Simulation summary

Ba2Li2STeF2 in P4mm by LDA -> ΔEf -2.54 eV atom⁻¹
Mg4LaZn in Pmma by HSE06 (remark: doubtful: it includes the strain energy of another functional's geometry) -> ΔEf -0.16 eV atom⁻¹
CePt in Pm-3m by rSCAN (remark: doubtful: it includes the strain energy of another functional's geometry) -> ΔEf -0.97 eV atom⁻¹ [measured: CePt (Cmcm): formation enthalpy -207.6 kJ/mol, or -1.076 eV/atom (298 K, high temperature calorimetry)]
BaCa2Cu2Al2 in R-3m by optPBE-vdW -> ΔEf -0.20 eV atom⁻¹